step Al(N(CH3)2)2(EtCp)* ⟶ Al(N(CH3)2)2* + (EtCp)* over Al-terminated NiAl(100) / rev-vdW-DF2 (remark: this method missed its lab check; the barrier may be far too high, as the path may not begin at the reactant's lowest pose; an earlier saddle may be higher; no saddle was found on the path) / energy of the highest point on the proposed path relative to the gas-phase reactant: -3.76 eV
Si₂H₆* → SiH₃SiH₂* + H* step on Si-terminated CoSi₂(111) at a PF₃ precoverage of 1.8 nm⁻², surface cell area 1.12 nm² / rev-vdW-DF2 (remark: this method missed its lab check on clean surfaces' barriers; the barrier may be far too high, as the top wasn't joined to the reactant; any barrier to entering the layer is left out; no saddle, as the path falls straight to the products) / energy of the highest point on the proposed path relative to the gas-phase reactant: -0.06 eV
elementary step Si₃H₈* → SiH₃SiHSiH₃* + H* on NiSi(111) (Ni/Si termination, Cl precoverage 6.9 nm⁻²), surface cell area 1.16 nm² / optB88-vdW//rev-vdW-DF2 (remark: the same calculation in rev-vdW-DF2 missed its lab check on clean surfaces' barriers; no saddle was found on the path) / energy of the highest point on the proposed path relative to the gas-phase reactant: 0.37 eV
H₂* splitting into 2 H* on Rh(111) precovered with 2.5 MeCp per nm², surface cell area 1.57 nm² / r2SCAN+rVV10//rev-vdW-DF2 (remark: the same calculation in rev-vdW-DF2 missed its lab check on clean surfaces' barriers; any barrier to entering the layer is left out; no saddle, as the path falls straight to the products; the slab's lower magnetic state isn't used; the top lies below the separated reactants or products) / energy of the highest point on the proposed path relative to the gas-phase reactant: -0.21 eV
elementary step Al(CH₃CH(CH₂)CH₃)I2* → AlI₂* + CH₃CH(CH₂)CH₃* on Al-terminated D0_23 ZrAl₃(110) / RPBE//rev-vdW-DF2 (remark: no saddle, as the path falls straight to the products; a reactant or product has no intact minimum) / energy of the highest point on the proposed path relative to the gas-phase reactant: -0.77 eV
the reaction Al(CH3)3* → Al(CH3)2* + CH3* on Al/Ir-terminated IrAl(110) precovered with 2.9 PF3 per nm², 1.02 nm² cell / r2SCAN+rVV10//rev-vdW-DF2 (remark: the same calculation in rev-vdW-DF2 missed its lab check on clean surfaces' barriers; no saddle, as the path falls straight to the products) / energy of the highest point on the proposed path relative to the gas-phase reactant: -1.72 eV
reaction Al(CH3)2Cl* → Al(CH3)2* + Cl* on Al-terminated γ-TiAl(110) precovered with 3.7 CH3CH(CH3)O per nm², surface cell area 1.37 nm² / rev-vdW-DF2 (remark: this method missed its lab check on clean surfaces' barriers; the layer rearranges into a higher form than its reference, and a lower one may exist; the search may have missed a lower arrangement of the layer; any barrier to entering the layer is left out; no saddle, as the path falls straight to the products) / energy of the highest point on the proposed path relative to the gas-phase reactant: -0.25 eV
reaction Co(Me-amd)2* → Co(Me-amd)* + Me-amd* on Co/Si-terminated CoSi(100) precovered with 6.4 Cl per nm², 1.56 nm² cell, Me-amd: N,N'-dimethylacetamidinate / r2SCAN+rVV10//rev-vdW-DF2 (remark: the same calculation in rev-vdW-DF2 missed its lab check on clean surfaces' barriers; the barrier may be far too high, as the path may not begin at the reactant's lowest pose; no saddle, and the path may rise further; the slab's lower magnetic state isn't used; may be bound too weakly, as this method favours another spin; DFT didn't follow the whole path) / energy of the highest point on the proposed path relative to the gas-phase reactant: -2.34 eV
SiH₃N(CH₃)₂* → SiH₂N(CH₃)₂* + H* step on Si-terminated NbSi₂(101̄2) at a N(CH₃)₂ precoverage of 3.9 nm⁻², surface cell area 1.53 nm² / rev-vdW-DF2 (remark: this method missed its lab check on clean surfaces' barriers; the layer rearranges into a higher form than its reference, and a lower one may exist; getting through the layer probably has a higher barrier; no saddle, as the path falls straight to the products; the top lies below the separated reactants or products) / energy of the highest point on the proposed path relative to the gas-phase reactant: -0.42 eV
the reaction Al(CH3)2Cl* → Al(CH3)Cl* + CH3* on Al-terminated Al3Ti(110) precovered with 3.6 CH3CH(CH3)O per nm², 1.4 nm² cell / optB88-vdW//rev-vdW-DF2 (remark: the same calculation in rev-vdW-DF2 missed its lab check on clean surfaces' barriers; the layer rearranges into a higher form than its reference, and a lower one may exist; no saddle, and the path may rise further) / energy of the highest point on the proposed path relative to the gas-phase reactant: -0.64 eV
ligand dissociation Zn(C₂H₅)(acac)* → acac* + Zn(C₂H₅)* on the (0001) facet of Co, acac: acetylacetonate / r2SCAN+rVV10//rev-vdW-DF2 (remark: the same calculation in rev-vdW-DF2 missed its lab check; the path may not begin at the reactant's pose; no saddle, as the path falls straight to the products; the top lies below the separated reactants or products) / energy of the highest point on the proposed path relative to the gas-phase reactant: -1.92 eV
Si₂H₆* → SiH₃SiH₂* + H* step on Si-terminated TaSi₂(101̄2) at a CH₃O precoverage of 7.9 nm⁻², surface cell area 1.53 nm² / optB88-vdW//rev-vdW-DF2 (remark: the same calculation in rev-vdW-DF2 missed its lab check on clean surfaces' barriers; the layer has a lower arrangement that the search missed; the surface itself rearranges; counts from the reactant's rearranged layer; the top may be too high, as its layer is in a higher form than the reactant's; the search may have missed a lower arrangement of the layer; may include a further rebuilding of the surface; the barrier may be far too high, as the top wasn't joined to the reactant; any barrier to entering the layer is left out; no saddle, as the path falls straight to the products) / energy of the highest point on the proposed path relative to the gas-phase reactant: 0.41 eV